Simulation summary

DFT-r2SCAN run on orthorhombic SnHf2GeO8 (space group Immm, no. 71) (remark: doubtful: it includes the strain energy of another functional's geometry) finished: E_mix (ref. HfGeO4 and HfSnO4, both Cmmm) = 5.123 meV atom⁻¹